{"compound": "MgYAl", "space_group": "#189", "system": "(10-10) facet, 6.3 Å film", "method": "DFT (r2SCAN)", "work function [eV]": 2.96}
{"compound": "Mg3MoN3", "space_group": "#63", "system": "(0 0 1) facet, 8.9 Å film", "method": "PET-OMAD-S (machine-learned potential)", "surface energy [J/m2]": 0.88}
{"compound": "NbV3O10", "space_group": "P1", "method": "PET-OMAD-S (machine-learned potential)", "volume [Å³/atom]": 12.6}
{"compound": "RhCo", "space_group": "#141", "system": "(1 1 0) facet, 9.0 Å film", "method": "r2SCAN+rVV10", "surface energy [J/m2]": 2.71}
{"compound": "BaInP", "system": "slab cut parallel to the (100) plane, about 8 Å thick (on the ordered crystal's own axes), with Sr for the outermost Ba", "method": "DFT (PBEsol)", "computed band gap [eV]": 0.00}
{"compound": "filled skutterudite SrRu4Sb12", "system": "point defect Ge_Sb, 1 in 24", "method": "DFT (PBEsol)", "density of states within about 0.4 eV of the Fermi level [states/eV per atom]": 0.553}
{"compound": "MnFeGa12", "space_group": "Amm2", "system": "neutral Ga vacancy (next to 2 Fe and 9 Ga), 28-atom cell", "method": "DFT (r2SCAN)", "density of states within about 0.4 eV of the Fermi level [states/eV per atom]": 0.339}
{"compound": "Sc4In3AlN8", "space_group": "R3m", "system": "Hf substituting for Sc (site 1 of 4), 25% Hf", "method": "DFT (r2SCAN)", "lattice constant a [Å]": 3.191, "lattice constant c [Å]": 62.84, "mean distance from the doped site to its 6 nearest neighbours [Å]": 2.250, "change in volume per atom [%]": 0.792}
{"compound": "PtPd5Cu6", "space_group": "#65", "method": "PET-OMat-S (machine-learned potential)", "lowest optical phonon at the zone centre (negative if imaginary) [cm⁻¹]": 25.00}
{"compound": "ZrSiP2", "space_group": "#1", "method": "DFT (r2SCAN)", "lattice constant a [Å]": 3.638, "lattice constant b [Å]": 3.717, "lattice constant c [Å]": 5.347}
{"compound": "CaCu2O3", "space_group": "#59", "system": "(1 0 0) facet, 8.1 Å film", "method": "SG4", "computed smallest direct gap [eV]": 0.410}
{"compound": "Zr4Ag", "space_group": "#87", "system": "(1 1 0) facet, 10.0 Å film", "method": "DFT-LDA", "work function [eV]": 2.89}
{"compound": "AuCuAl", "space_group": "Ama2", "system": "Pd substituting for Au, 1 in 12", "method": "optPBE-vdW", "remark": "doubtful: it includes the strain energy of another functional's geometry", "substitution energy [eV]": -0.70}
{"compound": "Ni2GaSi", "space_group": "P4/mmm", "system": "(110) surface, 7.9 Å film", "method": "MACE-MPA-0 (machine-learned potential)", "surface energy [J/m2]": 0.93}
{"compound": "InSn2Sb3", "space_group": "I4/mmm", "system": "S substituting for Sb (next to 1 In and 5 Sn), 1 in 15", "method": "PET-OMat-S (machine-learned potential)", "substitution energy [eV]": -0.61}
{"compound": "HfSeHBr", "space_group": "#160", "system": "two-dimensional structure, 3 layers", "method": "DFT-LDA", "remark": "doubtful: the gap is so narrow that the bands may be crossed or inverted", "computed smallest direct gap [eV]": 0.169}
{"compound": "HfTiSiGe", "space_group": "P21/m", "system": "(010) surface, 5.5 Å film", "method": "DFT (r2SCAN)", "work function [eV]": 3.97}
{"compound": "LaZnSi", "space_group": "#109", "system": "(1 1 0) facet, 7.5 Å film", "method": "HISS", "density of states within about 0.2 eV of the Fermi level [states/eV per atom]": 0.420}
{"compound": "MgHg2S3", "space_group": "#36", "method": "hybrid DFT (HSE06)", "computed widest gap near the Fermi level [eV]": 1.716, "computed gap between filled and empty levels [eV]": 1.716}
{"compound": "Cd4AsSe2I", "space_group": "I-42m", "system": "Sb substituting for Se, 1 in 8", "method": "hybrid DFT (HSE06)", "computed widest gap near the Fermi level [eV]": 0.941, "computed gap between filled and empty levels [eV]": 0.000}
{"compound": "SnGeSi14", "space_group": "I-4m2", "system": "neutral Si vacancy (next to 1 Ge and 3 Si), 32-atom cell, from the pure elements", "method": "DFT (PBEsol)", "formation energy [eV]": 3.18}
{"compound": "Pt4Si", "space_group": "#129", "system": "point defect H_i×, 40-atom cell, Si-rich", "method": "OFR2", "remark": "doubtful: it includes the strain energy of another functional's geometry", "formation energy [eV]": 0.29}
{"compound": "Zr2NiSi2", "space_group": "#12", "method": "DFT (PBEsol)", "volume [Å³/atom]": 15.7}
{"compound": "zinc oxide (ZnO)", "space_group": "#156", "system": "point defect Cd_Zn (site 6 of 6), 1 in 18", "method": "hybrid DFT (HSE06)", "remark": "doubtful: it includes the strain energy of another functional's geometry", "substitution energy [eV]": 1.26}
{"compound": "2H-silicon carbide", "space_group": "#186", "system": "point defect Rh_Si, 1 in 36", "method": "TPSSh", "remark": "doubtful", "computed widest gap near the Fermi level [eV]": 1.444, "net spin moment of the cell [μB]": 0.500, "largest spin moment on one atom [μB]": 0.226, "experiment": "undoped SiC (2H, P63mc): band gap 3.3 eV (298 K, indirect, approximate)"}
{"compound": "beta-PtO2", "space_group": "Pnnm", "system": "neutral H interstitial, 24-atom cell, O-rich", "method": "MACE-MPA-0+D3(BJ) (machine-learned potential)", "remark": "doubtful", "formation energy [eV]": -1.20}
{"compound": "Ag2HgGeSSe3", "space_group": "#8", "system": "point defect Sn_Ge, 1 in 4", "method": "DFT (PBEsol)", "substitution energy [eV]": -0.18}
{"compound": "BaSO4", "space_group": "Pnma", "system": "Pb substituting for Ba, 1 in 8", "method": "DFT (r2SCAN)", "lattice constant a [Å]": 8.844, "lattice constant b [Å]": 5.451, "lattice constant c [Å]": 7.148, "mean distance from the doped site to its 10 nearest neighbours [Å]": 2.814, "change in volume per atom [%]": -1.127}
{"compound": "SrMgIn2Al", "space_group": "#119", "system": "point defect V_Al×, 25-atom cell, from the pure elements", "method": "DFT (r2SCAN)", "formation energy [eV]": 1.43}
{"compound": "lithium oxide (Li2O)", "space_group": "#136", "system": "(1 0 1) facet, 12.4 Å film", "method": "HISS", "electron affinity [eV]": 0.74}
{"compound": "La6RuSn2", "space_group": "P-62m", "system": "(10-10) surface, 7.3 Å film", "method": "DFT (PBEsol)", "surface energy [J/m2]": 0.99}
{"compound": "niobium monoxide (NbO)", "space_group": "#221", "method": "LDA (VWN)", "density of states within about 0.4 eV of the Fermi level [states/eV per atom]": 0.410}